Calculated properties

crystal & system & theory & remark & result \\
\hline
a-InGaZnO₄ at a low density of 5.53 g/cm³ & Ga atom (bonded to 4 O; 3.52 Å from the defect) at an O vacancy holding one H (charge +1; as H on metal; the missing O was bonded to 3 In and 1 Ga; nearest metals Ga at 1.9 Å, In at 2.5 Å, In at 2.5 Å, In at 2.6 Å and Ga at 3.3 Å) & LAK on r2SCAN geometries & such values missed their lab check; a learned potential made the glass & C_Q(⁷¹Ga) -18.2 MHz \\
amorphous indium gallium zinc oxide with an atomic ratio of In:Ga:Zn = 1:2:1 & Ga atom (bonded to 4 O; 3.08 Å from the defect) at an O vacancy holding one H (charge -1; as H on metal; the missing O was bonded to 1 In, 2 Ga and 1 Zn; nearest metals Ga at 1.6 Å, In at 1.8 Å, Ga at 2.1 Å, Zn at 2.6 Å and Zn at 3.6 Å) & r2SCAN & such values missed their lab check; a learned potential made the glass; metals trap two of the electrons, and in HSE06 such forms are almost never as stable as charge +1 & C_Q(⁷¹Ga) 17.9 MHz; asymmetry parameter η of the electric field gradient tensor 0.74 \\
Ga₂O₃ in the amorphous phase & Ga atom (bonded to 5 O; 3.44 Å from the defect) at interstitial H (charge -1; as H on metal; nearest metals Ga at 1.5 Å, Ga at 1.9 Å, Ga at 2.9 Å, Ga at 3.2 Å and Ga at 3.3 Å) & HSE06 on r2SCAN geometries & such values missed their lab check; a learned potential made the glass; usually not the lowest form at this charge & C_Q(⁷¹Ga) 11.0 MHz \\